AgTi4Zn (space group P4/mmm, no. 123) by r2SCAN meta-GGA -> cell volume per atom 16.6 A^3/atom
Cd3PbSe2Te2 (space group Amm2, no. 38) by r2SCAN meta-GGA -> E_f -0.57 eV per atom
TiTa2Ru4Al (space group R-3m), (11-20) surface, 4.3 Å film by GGA-PBEsol -> electron work function 4.58 eV
Cr6Ta7 (10-11) (space group R-3m, no. 166), 8.4 Å slab by N12 -> theoretical energy band gap 0.00 eV